{"formula": "Zn4Se2TeS", "sg": "Pm", "case": "2 + 2 superlattice", "xc": "PBE0", "calculated band gap [eV]": 2.52}
{"formula": "Sn2SSe", "sg": "Pmn21", "xc": "DFT (LDA)", "formation energy [eV/atom]": -0.44}
{"formula": "MoWO6", "sg": "R-3m", "case": "2 + 2 superlattice", "xc": "DFT-PBE", "remark": "doubtful: the gap is so narrow that the bands may be inverted", "electron effective mass [m_e]": 0.22}
{"formula": "half-Heusler DyPtBi", "xc": "SevenNet-l3i5 (machine-learned potential)", "volume [Å³/atom]": 25.5}
{"formula": "AlAg", "sg": "P4/nmm", "case": "2 + 2 superlattice", "xc": "DFT-PBE", "resistivity times mean free path, ρλ (along c) [10⁻¹⁶ Ω m²]": 12.61}
{"formula": "HfZrCo4", "sg": "F-43m", "case": "1 + 1 superlattice", "xc": "PET-OMat-S (machine-learned potential)", "volume [Å³/atom]": 13.6}
{"formula": "Y2GaN3", "sg": "P-3m1", "xc": "PET-OMAD-S (machine-learned potential)", "formation energy [eV/atom]": -1.24}
{"formula": "MoNiCuIr", "sg": "Pmmm", "xc": "DFT-r2SCAN", "remark": "doubtful: it includes the strain energy of another functional's geometry", "formation energy [eV/atom]": 0.11}